First-principles data

Crystal, Symmetry, Theory, Result
cubic ScRhPdZn, "F-43m, #216", r²SCAN, imaginary dielectric function ε_2 (interband only) at 3 eV 9.6; imaginary dielectric function ε_2 (interband only) at 5 eV 12
rhombohedral Sc4HfN4, "R-3m, #166", r²SCAN, imaginary dielectric function ε_2 (interband only) at 0.5 eV 39; imaginary dielectric function ε_2 (interband only) at 0.75 eV 34; imaginary dielectric function ε_2 (interband only) at 1 eV 32; imaginary dielectric function ε_2 (interband only) at 1.25 eV 25; imaginary dielectric function ε_2 (interband only) at 1.5 eV 9.2; imaginary dielectric function ε_2 (interband only) at 2 eV 3.4
hexagonal Mn2Te3, "P63/mcm, #193", r²SCAN, imaginary dielectric function ε_2 (interband only) at 3 eV 6.7; imaginary dielectric function ε_2 (interband only) at 5 eV 5.9
orthorhombic Sr2NiGe3, "Fmmm, #69", r²SCAN, imaginary dielectric function ε_2 (interband only) at 0.5 eV 30; imaginary dielectric function ε_2 (interband only) at 0.75 eV 31; imaginary dielectric function ε_2 (interband only) at 1 eV 17; imaginary dielectric function ε_2 (interband only) at 1.25 eV 11; imaginary dielectric function ε_2 (interband only) at 1.5 eV 11; imaginary dielectric function ε_2 (interband only) at 2 eV 11
FePd4Cu3, P4/mmm, r²SCAN, imaginary dielectric function ε_2 (interband only) at 0.5 eV 27; imaginary dielectric function ε_2 (interband only) at 0.75 eV 40; imaginary dielectric function ε_2 (interband only) at 1 eV 47; imaginary dielectric function ε_2 (interband only) at 1.25 eV 50; imaginary dielectric function ε_2 (interband only) at 1.5 eV 43; imaginary dielectric function ε_2 (interband only) at 2 eV 23
La2PdCu3Ge4, P-4m2, r²SCAN, imaginary dielectric function ε_2 (interband only) at 0.5 eV 77; imaginary dielectric function ε_2 (interband only) at 0.75 eV 37; imaginary dielectric function ε_2 (interband only) at 1 eV 29; imaginary dielectric function ε_2 (interband only) at 1.25 eV 20; imaginary dielectric function ε_2 (interband only) at 1.5 eV 18; imaginary dielectric function ε_2 (interband only) at 2 eV 17
RhAuBi4, P4/mmm, r2SCAN+rVV10, imaginary dielectric function ε_2 (interband only) at 3 eV 15; imaginary dielectric function ε_2 (interband only) at 5 eV 6.9
tetragonal Li2La2Rh4B, "I4/mmm, #139", r²SCAN, imaginary dielectric function ε_2 (interband only) at 3 eV 15; imaginary dielectric function ε_2 (interband only) at 5 eV 8.5
hexagonal YCo6Si6, "P6/mmm, #191", r²SCAN, imaginary dielectric function ε_2 (interband only) at 3 eV 18; imaginary dielectric function ε_2 (interband only) at 5 eV 14
rhombohedral ordered SnSb0.5As0.5, "R3m, #160", r2SCAN+rVV10, imaginary dielectric function ε_2 (interband only) at 0.5 eV 64; imaginary dielectric function ε_2 (interband only) at 0.75 eV 78; imaginary dielectric function ε_2 (interband only) at 1 eV 63; imaginary dielectric function ε_2 (interband only) at 1.25 eV 60; imaginary dielectric function ε_2 (interband only) at 1.5 eV 48; imaginary dielectric function ε_2 (interband only) at 2 eV 35
orthorhombic YPd3Au4, "Immm, #71", r²SCAN, imaginary dielectric function ε_2 (interband only) at 3 eV 13; imaginary dielectric function ε_2 (interband only) at 5 eV 7.2
monoclinic ordered CoSe1.5S0.5, "C2/m, #12", r2SCAN+rVV10, imaginary dielectric function ε_2 (interband only) at 3 eV 11; imaginary dielectric function ε_2 (interband only) at 5 eV 5.6
orthorhombic Mg2Pt5Au, "Pbam, #55", r²SCAN, imaginary dielectric function ε_2 (interband only) at 3 eV 11; imaginary dielectric function ε_2 (interband only) at 5 eV 5.7
monoclinic Sc6SnP2Se3, "C2/m, #12", r²SCAN, imaginary dielectric function ε_2 (interband only) at 0.5 eV 26; imaginary dielectric function ε_2 (interband only) at 0.75 eV 11; imaginary dielectric function ε_2 (interband only) at 1 eV 9.9; imaginary dielectric function ε_2 (interband only) at 1.25 eV 10; imaginary dielectric function ε_2 (interband only) at 1.5 eV 11; imaginary dielectric function ε_2 (interband only) at 2 eV 10
cubic ZrPtZnIn, "F-43m, #216", r²SCAN, imaginary dielectric function ε_2 (interband only) at 0.5 eV 2.8; imaginary dielectric function ε_2 (interband only) at 0.75 eV 4.6; imaginary dielectric function ε_2 (interband only) at 1 eV 4.3; imaginary dielectric function ε_2 (interband only) at 1.25 eV 10; imaginary dielectric function ε_2 (interband only) at 1.5 eV 36; imaginary dielectric function ε_2 (interband only) at 2 eV 15
tetragonal Y5PtTe4, "I4/mmm, #139", r2SCAN+rVV10, imaginary dielectric function ε_2 (interband only) at 3 eV 7.1; imaginary dielectric function ε_2 (interband only) at 5 eV 9.5
tetragonal Ta2RhPt, "I4/mmm, #139", r²SCAN, imaginary dielectric function ε_2 (interband only) at 3 eV 16; imaginary dielectric function ε_2 (interband only) at 5 eV 13
hexagonal YHfCu2Ga2, "P-6m2, #187", r²SCAN, imaginary dielectric function ε_2 (interband only) at 0.5 eV 78; imaginary dielectric function ε_2 (interband only) at 0.75 eV 37; imaginary dielectric function ε_2 (interband only) at 1 eV 22; imaginary dielectric function ε_2 (interband only) at 1.25 eV 22; imaginary dielectric function ε_2 (interband only) at 1.5 eV 22; imaginary dielectric function ε_2 (interband only) at 2 eV 15
tetragonal MgCrB4, "I-4m2, #119", r²SCAN, imaginary dielectric function ε_2 (interband only) at 0.5 eV 47; imaginary dielectric function ε_2 (interband only) at 0.75 eV 22; imaginary dielectric function ε_2 (interband only) at 1 eV 17; imaginary dielectric function ε_2 (interband only) at 1.25 eV 14; imaginary dielectric function ε_2 (interband only) at 1.5 eV 11; imaginary dielectric function ε_2 (interband only) at 2 eV 12
Th2CP, R-3m, r²SCAN, imaginary dielectric function ε_2 (interband only) at 3 eV 8.3; imaginary dielectric function ε_2 (interband only) at 5 eV 8.2
orthorhombic ErRhGe, "Pnma, #62", r²SCAN, imaginary dielectric function ε_2 (interband only) at 0.5 eV 38; imaginary dielectric function ε_2 (interband only) at 0.75 eV 34; imaginary dielectric function ε_2 (interband only) at 1 eV 29; imaginary dielectric function ε_2 (interband only) at 1.25 eV 24; imaginary dielectric function ε_2 (interband only) at 1.5 eV 19; imaginary dielectric function ε_2 (interband only) at 2 eV 13
tetragonal ScZr2Rh, "P4mm, #99", r²SCAN, imaginary dielectric function ε_2 (interband only) at 3 eV 11; imaginary dielectric function ε_2 (interband only) at 5 eV 9.2
monoclinic Y6SnSi2Te3, "C2/m, #12", r2SCAN+rVV10, imaginary dielectric function ε_2 (interband only) at 0.5 eV 11; imaginary dielectric function ε_2 (interband only) at 0.75 eV 12; imaginary dielectric function ε_2 (interband only) at 1 eV 14; imaginary dielectric function ε_2 (interband only) at 1.25 eV 15; imaginary dielectric function ε_2 (interband only) at 1.5 eV 14; imaginary dielectric function ε_2 (interband only) at 2 eV 10
monoclinic NaAuP, "C2/m, #12", r²SCAN, imaginary dielectric function ε_2 (interband only) at 0.5 eV 6.3; imaginary dielectric function ε_2 (interband only) at 0.75 eV 9.6; imaginary dielectric function ε_2 (interband only) at 1 eV 7.3; imaginary dielectric function ε_2 (interband only) at 1.25 eV 6.7; imaginary dielectric function ε_2 (interband only) at 1.5 eV 5.3; imaginary dielectric function ε_2 (interband only) at 2 eV 8.8